Calculated properties

| Crystal | Space group | System | Functional | Result |
|---|---|---|---|---|
| AlGa3N4 | P3m1, no. 156 | biaxially strained by +1% in the (0001) plane | DFT-LDA | lattice constant a 3.171 Å; lattice constant c 10.15 Å; density 5.485 g/cm³; mean distance to the nearest neighbour 1.920 Å; shortest distance from Ga to its first shell of neighbours 1.933 Å; longest distance from Ga to its first shell of neighbours 1.946 Å |
| Si5C3Ge2 | Imm2, no. 44 | - | DFT (PBE) | lattice constant a 3.158 Å; lattice constant b 18.41 Å; lattice constant c 4.696 Å; density 3.913 g/cm³; mean distance to the nearest neighbour 2.014 Å |
| SiGa | P63mc, no. 186 | pressure: 2 GPa | r2SCAN meta-GGA | lattice constant a 3.664 Å; density 3.948 g/cm³; mean distance to the nearest neighbour 2.350 Å; mean distance from the Ga site to its 4 nearest neighbours 2.407 Å |